First-principles data

DFT-r2SCAN predicts that a (111) slab of ZrCo2Si2 (Pbcm) has a workfunction of 3.72 eV.

DFT-r2SCAN gives a (210) slab of C15 HfCo2 a workfunction of 4.00 eV.

DFT-r2SCAN predicts that a (112) slab of Gd3In5 (Cmcm) has a workfunction of 3.90 eV.

DFT-r2SCAN gives a (100) slab of Fe9Ga (P4/m) a workfunction of 4.43 eV.

DFT-r2SCAN gives a (111) slab of VNiB (Cmcm) (spin polarisation off) a workfunction of 4.88 eV.

DFT-r2SCAN gives a (110) slab of Pd3Pb (Pm-3m) a workfunction of 4.28 eV.

DFT-r2SCAN predicts that a (001) slab of RhIr3Si2 (P21/m) has a workfunction of 5.04 eV.

DFT-r2SCAN predicts that a (102) slab of Nb4CoGa (P4/mcc) (spin polarisation off) has a workfunction of 3.88 eV.

DFT-r2SCAN predicts that a (010) slab of CoAlGeO5 (Cc) (spin polarisation off) has a workfunction of 5.75 eV.

DFT-r2SCAN gives a (10-11) slab of Y2Os3Ir (R-3m) a workfunction of 2.91 eV.

DFT-r2SCAN predicts that a (010) slab of Ni3GaGe4Si (Imm2) (spin polarisation off) has a workfunction of 4.85 eV.

DFT-r2SCAN gives a (010) slab of La3GeSe2 (Immm) a workfunction of 2.67 eV.

r2SCAN+rVV10 gives the (010) surface of Rb2PdAu2 (Cmce) a workfunction of 1.83 eV.

DFT-r2SCAN predicts that a (001) slab of NiPd3 (P4/nmm) has a workfunction of 5.09 eV.

DFT-PBEsol gives a (10-10) slab of Ti5W4Al2B4C5 (P63/mmc) a workfunction of 4.09 eV.

r2SCAN+rVV10 predicts that the (013) surface of BaPd2Bi2 (P21/m) has a workfunction of 3.70 eV.